When tetragonal InGaSb₂ (001) [zincblende (100)] covered by hexagonal TaB₂ (101̄2) is calculated with r²SCAN+rVV10 with HSE06 band edges (remark: this method failed a lab check: a barrier's change between two metals on one substrate), the Schottky barrier to the conduction band is -0.221 eV and the Schottky barrier to the valence band is 0.333 eV.

When an orthorhombic CsO (011)/orthorhombic MoO₃ (100) heterostructure is calculated with r²SCAN+rVV10 with HSE06 band edges, the barrier height for holes going from the film to the substrate is 2.27 eV and the barrier height for electrons going from the substrate to the film is 2.30 eV.

We ran r²SCAN+rVV10 with HSE06 band edges on a cubic TiNiSn (110)/tetragonal AgAlSe₂ (101) heterostructure and found that its barrier height for holes going from the film to the substrate is 1.18 eV and its barrier height for electrons going from the substrate to the film is -0.533 eV.

When Fm-3m Xe(100) on R3m BaTiO3(11-20) is calculated with r²SCAN+rVV10 with HSE06 band edges, the barrier height for holes going from the film to the substrate is -1.18 eV and the barrier height for electrons going from the substrate to the film is 2.12 eV.

We ran r²SCAN+rVV10 on β′-TaRu (101)/cubic InSb (100) (remark: this method failed a lab check: work of separation) and found that its work of separation (WoS) is 2.20 J/m^2.

We ran r²SCAN+rVV10 with HSE06 band edges on I4/mmm Ca4P2O(001) on Fd-3m Si(110), fit 4 and found that its barrier height for holes going from the film to the substrate is -1.28 eV and its barrier height for electrons going from the substrate to the film is -0.356 eV.

We ran r²SCAN+rVV10 with HSE06 band edges on Ag (111)/LiCl (001) (rock salt structure) and found that its Schottky barrier to the conduction band is 3.77 eV.

When BaZrN₂ in P4/nmm is calculated with r2SCAN, the r2SCAN high-frequency relative permittivity is 6.80.

We ran HSE06+SOC on a Ga₀.₇₅In₀.₂₅As/Al₀.₀₆₂₅Ga₀.₉₃₇₅As₀.₇₅Sb₀.₂₅ heterostructure, coherently strained to (001)-oriented GaAs and found that its barrier height for electrons going from the first layer to the second layer is 0.317 eV, its barrier height for holes going from the first layer to the second layer is -0.241 eV, its calculated band gap Eg of the first layer is 0.950 eV and its calculated band gap Eg of the second layer is 1.03 eV.

When R-3m RbErO2(0001) on Pnma SrY2O4(100) is calculated with r²SCAN+rVV10, the work of separation (WoS) is 1.06 J/m^2, the d_min (film–substrate) is 2.67 angstrom and the interface dipole (ID) is -2.75 eV.

We ran r²SCAN+rVV10 with HSE06 band edges on an orthorhombic CaMnO₃ (010)/monoclinic BiVO₄ (010) heterostructure, coincidence cell 2 and found that its barrier height for holes going from the film to the substrate is -0.270 eV and its barrier height for electrons going from the substrate to the film is -1.50 eV.

When I4/mmm Ba4As2O(001) on F-43m InP(100) is calculated with r²SCAN+rVV10 with HSE06 band edges, the barrier height for holes going from the film to the substrate is 0.434 eV and the barrier height for electrons going from the substrate to the film is 0.184 eV.